First-principles data

crystal	space group	functional	remark	result
HfTiNbN3	I4mm	HSE06	-	frequency of the lowest Γ-point optical mode (negative values denote imaginary frequencies) 132.9 1/cm
MgHgZn2Te4	Cm	AM05	-	E_form -0.43 eV per atom
Sc2LaSi6	P6/mmm	OFR2	doubtful	electronic DOS in a window of about ±0.2 eV centered on the Fermi energy 0.480 states/eV per atom
CdBi2Te2Se2	C2	mBJ	-	calculated min. direct gap 0.990 eV
Au6Pd	P4/mmm	LDA	-	electronic DOS in a window of about ±0.2 eV centered on the Fermi energy 0.310 states/eV per atom
MgZn2WO6	R3	LDA	doubtful: it includes the strain energy of another functional's geometry	E_form -2.30 eV per atom
BeCd3Se2Te2	Fmm2	SG4	-	bulk modulus K 51 GPa
Al6MoWCo4	I4/mmm	PET-OMat-S (machine-learned potential)	without LO-TO splitting	highest-frequency Γ mode without LO–TO splitting 404 1/cm